First-principles data

BaZnCuSi (space group R3m, No. 160); r²SCAN; (ρλ)_ab 12.41 10⁻¹⁶ Ω m²; ρλ product along [001] 31.53 10⁻¹⁶ Ω m²
B2 RuAl, under uniaxial strain of -2.4% in the [001] direction; rev-vdW-DF2; (ρλ)_ab 5.729 10⁻¹⁶ Ω m²; ρλ product along [001] 5.237 10⁻¹⁶ Ω m²; elastic strain energy 5.988 meV/atom; uniaxial stress (+ tensile, − compressive) -6.075 GPa
MoSi2-type Ti2Zn; r²SCAN; (ρλ)_ab 10.02 10⁻¹⁶ Ω m²; ρλ product along [001] 13.85 10⁻¹⁶ Ω m²
Cu2SnSb (space group R3m, No. 160), in the unit cell of Au2SnSb; PBEsol; (ρλ)_ab 10.37 10⁻¹⁶ Ω m²; ρλ product along [001] 10.07 10⁻¹⁶ Ω m²
HfTi2 (space group P6/mmm, No. 191), in the unit cell of HfZr2; PBEsol; (ρλ)_ab 20.17 10⁻¹⁶ Ω m²; ρλ product along [001] 25.66 10⁻¹⁶ Ω m²
gamma-TiAl; optB88-vdW; (ρλ)_ab 8.354 10⁻¹⁶ Ω m²; ρλ product along [001] 10.90 10⁻¹⁶ Ω m²
ScZr2Zn (space group I-4m2, No. 119); r²SCAN; (ρλ)_ab 14.31 10⁻¹⁶ Ω m²; ρλ product along [001] 12.63 10⁻¹⁶ Ω m²
Pt2Si (space group I4/mmm, No. 139); PBEsol; (ρλ)_ab 17.46 10⁻¹⁶ Ω m²; ρλ product along [001] 6.243 10⁻¹⁶ Ω m²
Ni3Sn (space group I4/mmm, No. 139); r²SCAN; (ρλ)_ab 12.77 10⁻¹⁶ Ω m²; ρλ product along [001] 6.084 10⁻¹⁶ Ω m²; ΔE relative to Pm-3m 21.59 meV/atom
Cu3Ag (space group P-6m2); r²SCAN; (ρλ)_ab 7.042 10⁻¹⁶ Ω m²; ρλ product along [001] 8.219 10⁻¹⁶ Ω m²
NiZnGa (space group P4_2/mmc, No. 131); PBEsol; (ρλ)_ab 9.053 10⁻¹⁶ Ω m²; ρλ product along [001] 12.52 10⁻¹⁶ Ω m²; polycrystalline Poisson's ratio ν (Hill average) 0.296; polycrystalline longitudinal elastic wave velocity v_l 5.166 km/s; shear sound speed (polycrystalline) 2.781 km/s; Debye temperature (elastic) 378.3 K
Ti2AlN (space group R3m); PBEsol; (ρλ)_ab 12.77 10⁻¹⁶ Ω m²; ρλ product along [001] 18.95 10⁻¹⁶ Ω m²
MgAgZn2 (space group I4/mmm); r²SCAN; (ρλ)_ab 10.15 10⁻¹⁶ Ω m²; ρλ product along [001] 14.35 10⁻¹⁶ Ω m²
NiCuAl2 (space group P-6m2, No. 187); r²SCAN; (ρλ)_ab 10.64 10⁻¹⁶ Ω m²; ρλ product along [001] 9.697 10⁻¹⁶ Ω m²
YScAg2 (space group P4/mmm, No. 123); PBEsol; (ρλ)_ab 11.51 10⁻¹⁶ Ω m²; ρλ product along [001] 15.15 10⁻¹⁶ Ω m²
YTaB4 (space group P6/mmm, No. 191); PBEsol; (ρλ)_ab 15.77 10⁻¹⁶ Ω m²; ρλ product along [001] 29.08 10⁻¹⁶ Ω m²; polycrystalline Poisson's ratio ν (Hill average) 0.136; polycrystalline longitudinal elastic wave velocity v_l 7.961 km/s; shear sound speed (polycrystalline) 5.168 km/s; Debye temperature (elastic) 779.5 K
PdAu2Zn (space group I-4m2, No. 119); r²SCAN; (ρλ)_ab 14.40 10⁻¹⁶ Ω m²; ρλ product along [001] 7.416 10⁻¹⁶ Ω m²
HfAgPtZn (space group I-4m2, No. 119), in the unit cell of HfRhPtZn; PBEsol; (ρλ)_ab 11.62 10⁻¹⁶ Ω m²; ρλ product along [001] 22.70 10⁻¹⁶ Ω m²
Nb3Ru (space group P4/mmm, No. 123); r²SCAN; (ρλ)_ab 9.402 10⁻¹⁶ Ω m²; ρλ product along [001] 11.27 10⁻¹⁶ Ω m²
Mo, under uniaxial strain of +1.5% in the [001] direction; r²SCAN; (ρλ)_ab 6.272 10⁻¹⁶ Ω m²; ρλ product along [001] 6.292 10⁻¹⁶ Ω m²; elastic strain energy 4.436 meV/atom; uniaxial stress (+ tensile, − compressive) 6.024 GPa
Ir3Si (space group P4/mmm, No. 123); r²SCAN; (ρλ)_ab 5.435 10⁻¹⁶ Ω m²; ρλ product along [001] 5.995 10⁻¹⁶ Ω m²
SrNiSnGe2 (space group I4mm, No. 107); PBEsol; (ρλ)_ab 12.70 10⁻¹⁶ Ω m²; ρλ product along [001] 20.11 10⁻¹⁶ Ω m²; polycrystalline Poisson's ratio ν (Hill average) 0.310; polycrystalline longitudinal elastic wave velocity v_l 4.278 km/s; shear sound speed (polycrystalline) 2.243 km/s; Debye temperature (elastic) 273.2 K
Ca2Pd3Cu (space group R-3m, No. 166); PBEsol; (ρλ)_ab 17.02 10⁻¹⁶ Ω m²; ρλ product along [001] 15.09 10⁻¹⁶ Ω m²; polycrystalline Poisson's ratio ν (Hill average) 0.316; polycrystalline longitudinal elastic wave velocity v_l 4.692 km/s; shear sound speed (polycrystalline) 2.433 km/s; Debye temperature (elastic) 310.6 K
BaNi2Si (space group R-3m, No. 166); r²SCAN; (ρλ)_ab 7.942 10⁻¹⁶ Ω m²; ρλ product along [001] 55.38 10⁻¹⁶ Ω m²